Q: What does r2SCAN+rVV10 give for polar orthorhombic (Pca21) Hf0.5Zr0.5O2 with La on 9.38% of the cation sites and V on 9.38% of the cation sites (unstressed, one Hf13Zr13La3V3O64 special quasi-random structure, single-domain, long axis labelled 1, positive 3 along the polarization relative to the fluorite parent phase) (remark: not checked against measurements; the polar phase is strongly distorted; functionals disagree widely)?
A: The piezoelectric constant d33,f of a clamped film (along c) is -10.62 pm/V.